Computed values

Task: estimate the RPBE result for a 6-atom Ag cluster on the bare RuAl(110) surface (prior to any reaction with the substrate) (remark: the same calculation in r2SCAN+rVV10 missed its lab check; a larger cell may hold a lower, longer shape).
Answer: energy of the heaped or upright form less the flat-lying form 0.45 eV